First-principles data

At the PBEsol level, the (001) face of alpha-PbCl2-type manganese difluoride (6.9 Å film) (remark: not the ground state; doubtful: the cells may differ in a second way, such as a distortion that only some of them made, so their differences needn't come from the stated change) shows a γ<sub>surf</sub> of 0.13 J m-2.
According to LDA, the (001) face of cadmium diarsenide (space group P4<sub>1</sub>2<sub>1</sub>2, no. 92) (20.6 Å film) (remark: doubtful: it includes the strain energy of another functional's geometry) has a γ<sub>surf</sub> of 0.40 J m-2.
At the EAM (force field) level, the (100) face of FePt<sub>4</sub> (space group I4/m, no. 87) (6.1 Å film) shows a γ<sub>surf</sub> of 2.93 J m-2.
According to MACE-MPA-0 (machine-learned potential), the (110) face of Zr<sub>5</sub>NO<sub>2</sub> (space group C2/c, no. 15) (9.8 Å film) has a γ<sub>surf</sub> of 1.58 J m-2.
According to PET-OMAD-S (machine-learned potential), the (010) face of Ta<sub>3</sub>W<sub>2</sub>Mo (space group Cmmm, no. 65) (6.8 Å film) has a γ<sub>surf</sub> of 3.02 J m-2.
At the optB88-vdW level, the (11-20) surface of TaMoN2 (space group P-6m2) (7.2 Å film) (remark: doubtful: it includes the strain energy of another functional's geometry) shows a γ<sub>surf</sub> of 2.86 J m-2.
According to HISS, the (10-10) face of Zr<sub>3</sub>FeAl<sub>3</sub>Si<sub>2</sub> (space group P-62m, no. 189) (22.8 Å film) (remark: doubtful: it includes the strain energy of another functional's geometry) has a γ<sub>surf</sub> of 1.62 J m-2.
According to r2SCAN, the (010) face of MgCd<sub>2</sub>STe<sub>2</sub> (space group Cm, no. 8) (8.8 Å film) has a γ<sub>surf</sub> of 0.32 J m-2.